First-principles data

Crystal  Space group  Theory  Result
FrAgF3  I4/mcm  r2SCAN  number of electrons in occupied 4d states per Ag atom 9.3; centroid of the occupied Ag 4d PDOS (E_VBM = 0) -2.91 eV; number of electrons in occupied 2p states per F atom 5.7; centroid of the occupied F 2p PDOS (E_VBM = 0) -3.24 eV
Cs2ReI4Br2  C2/m  r2SCAN+rVV10  distance to the convex hull 40 meV atom⁻¹; atomization energy per atom 3.02 eV atom⁻¹; density ρ 5.30 g/cc; E_form (SOC) -0.968 eV atom⁻¹